DFT results

Ba2Pd9Sb3 (C2/c) was studied in r2SCAN meta-GGA, where its net magnetization equals 0.0 μB/atom.

Within r2SCAN meta-GGA, Sc2NbB6 (P6/mmm) is found to have a net magnetization of 0.0 μB/atom.

Within r2SCAN meta-GGA, Ta2Mn3Ru (P63/mmc) is found to have a net magnetization of 0.0 μB/atom.

Within HSE06 hybrid DFT, silver metagermanate (P212121) is found to have a net magnetization of 0.0 μB/atom.

beryllium chromite (Pnma) was studied in r2SCAN+rVV10, where its net magnetization equals 0.0 μB/atom.

Ti47WIn16 (Cm) was studied in r2SCAN meta-GGA, where its net magnetization equals 0.0 μB/atom.

CrTeBr (Pmmn) was studied in r2SCAN+rVV10 (remark: the magnetic order is undecided), where its net magnetization equals 1.0 μB/atom.

Within r2SCAN+rVV10, Hf3Zn3N (Fd-3m) is found to have a net magnetization of 0.0 μB/atom.

Sr2CaP4 (Fdd2) was studied in r2SCAN meta-GGA, where its net magnetization equals 0.0 μB/atom.

Within r2SCAN meta-GGA, MnPtZn2 (Fm-3m) is found to have a net magnetization of 1.0 μB/atom.

Within HSE06 hybrid DFT, beta-bismuth tantalate is found to have a net magnetization of 0.0 μB/atom.

Within r2SCAN meta-GGA, Li2Sn2Se3 (C2/m) is found to have a net magnetization of 0.0 μB/atom.

Within HSE06 hybrid DFT, SrCr2O4 (Pmmn) is found to have a net magnetization of 0.0 μB/atom.

Within r2SCAN meta-GGA, Zn4Sn3RuP16O48 (P1) is found to have a net magnetization of 0.0 μB/atom.

Within r2SCAN+rVV10, Zr3Sb (I-4) is found to have a net magnetization of 0.0 μB/atom.

MnFe3Al4 (P4/mmm) was studied in r2SCAN meta-GGA, where its net magnetization equals 0.0 μB/atom.

ζ′-Au5Sn was studied in r2SCAN+rVV10, where its net magnetization equals 0.0 μB/atom.

GeSb2Se4 (R-3m) was studied in r2SCAN+rVV10, where its net magnetization equals 0.0 μB/atom.

RaMn23F48 (P1) was studied in r2SCAN+U, where its net magnetization equals 0.1 μB/atom.

Within r2SCAN+rVV10, NiAs-type platinum monobismuthide is found to have a net magnetization of 0.0 μB/atom.

MgCd2Se3 (Cc) was studied in r2SCAN+rVV10, where its net magnetization equals 0.0 μB/atom.

2H-NaTaS2 was studied in r2SCAN meta-GGA, where its net magnetization equals 0.0 μB/atom.

VCr (Pm-3m) was studied in DFT (PBEsol), where its net magnetization equals 0.0 μB/atom.

Within r2SCAN meta-GGA, double perovskite Ba2CoMoO6 is found to have a net magnetization of 0.0 μB/atom.

Within r2SCAN meta-GGA, V4S9Br4 (P4/nmm) is found to have a net magnetization of 0.0 μB/atom.

Within r2SCAN meta-GGA, Ti3Nb2MoB4 (Amm2) is found to have a net magnetization of 0.0 μB/atom.

YSc2AsTe3 (P21/m) was studied in r2SCAN+rVV10, where its net magnetization equals 0.0 μB/atom.

Within r2SCAN meta-GGA, holmium digallide (P6/mmm) (remark: 4f moments left out) is found to have a net magnetization of 0.0 μB/atom.

LAMOX (P1) was studied in r2SCAN meta-GGA, where its net magnetization equals 0.0 μB/atom.

Within r2SCAN+rVV10, RbCu3S2 (C2/m) is found to have a net magnetization of 0.0 μB/atom.

Within r2SCAN meta-GGA, AuInTe2 (I-42m) is found to have a net magnetization of 0.0 μB/atom.

Within r2SCAN+rVV10, Li2CdSnTe4 (I-4) is found to have a net magnetization of 0.0 μB/atom.